rev-vdW-DF2//r²SCAN+rVV10 gives the reaction Bi (adatom) + Si (top layer) → Bi (top layer) + Si (adatom) (incorporation of an adatom) on clean Si(001)-2×1 with +3.0% in-plane biaxial strain (lateral cell area of 2.51 nm²) (remark: not checked against measurements; a bare dimer is flat rather than buckled in some state; on this stretched face a flat dimer may be lower) an E_incorp (negative if energetically favourable) of -0.12 eV.